DFT results

Hg3Mg2Se3Te2 in R3m by B3PW91 -> calculated bandgap energy 0.3 eV
Bi2Mn2Ba in I4/mmm, external pressure of 2 GPa by MACE-MPA-0 (machine-learned potential) -> lowest optical-branch frequency at the BZ center (negative for an imaginary mode) 48.33 1/cm
TiCrNaS4 in Cm, external pressure of 2.5 GPa by TPSSh -> magnetization M 0.4 Bohr magnetons per atom
CuAl2-type Ta2Ni in I4/mcm by DFT-r2SCAN -> density of states N(E) averaged over approximately EF ± 0.2 eV 0.882 states/eV per atom, isotropic shear modulus μ (Hill approximation) 94.99 GPa, Young's modulus E in the Hill approximation 250.5 GPa, elastic constant C11 352.6 GPa, elastic constant C12 198.5 GPa, elastic constant C13 141.2 GPa
HfS in P63/mmc, using the TiS cell parameters by DFT-HSE06 -> calculated bandgap energy 0.0 eV
CuRu2Nb in Fm-3m by PET-MAD-S 1.6 (machine-learned potential) (remark: without LO-TO splitting) -> ω_max(Γ) 201 1/cm
Cd4SnSe5 in I-4, +3% equibiaxial strain in (001), other strain components zero by DFT-r2SCAN -> static εr 13
BaOCl in C2/m by MACE-MPA-0+D3(BJ) (machine-learned potential) -> bulk elastic modulus 30 GPa
PdY in Cmcm by DFT-r2SCAN -> electron-phonon coupling strength λ 0.290, average distance an electron travels between collisions at room temperature 8.623 nm
Zn6CuMn in P4/mmm, biaxially strained by +2% in the (001) plane by DFT-r2SCAN -> a 4.040 Å, lattice parameter c 6.711 Å, density ρ 7.743 g/cc, average nearest-neighbour interatomic distance 2.610 Å, shortest Zn–neighbor distance in the first coordination shell 2.593 Å, first-shell Zn bond distance (max.) 2.857 Å
ReFeCo in P3m1 by PBEsol+DMFT -> maximum long-time d-shell magnetic moment in the paramagnetic phase 1.133 μB, maximum instantaneous local moment of a d shell 2.121 μB, quasiparticle mass enhancement 2.065
Zr3SiC in Pm-3m by DFT-PBEsol -> Poisson's ratio from the Hill-averaged bulk and shear moduli 0.399, speed of sound (longitudinal, polycrystalline) 5.704 km/s, speed of sound (shear waves, polycrystal) 2.338 km/s, Debye temperature from elastic constants 303.9 K